potassium sodium magnesium arsenide KNaMg₂As₂ (P4mm, tetragonal)
functional: optB88-vdW
average volume per atom: 25.2 Å3/atom

dimagnesium silicide (Fm3̄m, cubic), -1% biaxial strain in the (001) plane
functional: DFT-LDA
energy difference ΔE with respect to the unstrained lattice: 1.858 meV per atom
mean in-plane normal stress in the tension-positive convention: -1.441 GPa

cesium indium scandium sulfide Cs₂InScS₄ (P3̄m1, trigonal)
functional: DFT (PBEsol)
G_Hill: 26.20 GPa
E_VRH: 66.70 GPa
elastic stiffness coefficient c11: 81.50 GPa
elastic stiffness coefficient c12: 32.76 GPa
elastic stiffness coefficient c13: 28.28 GPa

InGeSb (P6₃mc, hexagonal), on the lattice of InSnSb
functional: DFT (PBEsol)
calculated bandgap: 0.00 eV

cesium rubidium tin oxide CsRbSn₂O₃ (R3̄m, rhombohedral)
functional: PET-OMAD-S (machine-learned potential)
remark: without LO-TO splitting
highest Γ-point phonon frequency: 662 cm^-1

GeGaAsTe (P3m1, trigonal)
functional: r²SCAN+D3(BJ)
remark: doubtful: the gap is so narrow that the bands may be inverted
electron effective mass m*: 0.21 m0

SnGeSeTe (P21/m), +1% uniaxial strain along [010]
functional: r²SCAN+rVV10
lattice constant a: 4.787 Å
b-axis length: 4.136 Å
c-axis length: 11.41 Å
ρ: 5.849 g/cm³
mean NN distance: 2.696 Å
shortest Te–neighbor distance in the first coordination shell: 2.783 Å

sodium lithium bromide NaLi₃Br₄ (Pm3̄m, cubic)
functional: DFT-LDA
aggregate compressional wave velocity VP: 3.914 km/s
transverse acoustic velocity vT in polycrystalline form: 2.268 km/s
θD^el: 274.6 K

Zr3Ti5N4 (Imm2)
functional: r²SCAN+SOC
mean density of states in a window of roughly ±0.4 eV centred on EF: 0.491 states/eV per atom
Zr₂N–Ti₂N mixing energy (P42/mnm endmembers as reference): 46.25 meV per atom

NbPd2 (Immm)
functional: HSE03
average volume per atom: 15.5 Å3/atom

magnesium lead tin sulfide Mg₂Pb₂SnS₅ (R3m, rhombohedral), -1.2% uniaxial strain along [0001]
functional: DFT (r2SCAN)
calculated lowest direct band-gap energy E_dir: 1.021 eV

LiTaRuSn (F-43m)
functional: rMS-RPBEl
calculated lowest direct band-gap energy E_dir: 1.588 eV

Zr2SeS (Imma)
functional: vdW-DF3-opt1
mean density of states in a window of roughly ±0.4 eV centred on EF: 0.622 states/eV per atom

yttrium platinum antimonide YPt₆Sb (P4/mmm, tetragonal)
functional: DFT (r2SCAN)
average volume per atom: 16.9 Å3/atom

Cs3KI4 (Cmmm)
functional: DFT (PBEsol)
calculated bandgap: 3.83 eV

calcium gallium aluminum sulfide CaGaAlS₄ (P4/nbm, tetragonal)
functional: DFT (PBEsol)
orientationally averaged effective hole mass (harmonic average): 0.753 m0
G_Hill: 26.42 GPa
E_VRH: 65.80 GPa
elastic stiffness coefficient c11: 66.31 GPa
elastic stiffness coefficient c12: 28.31 GPa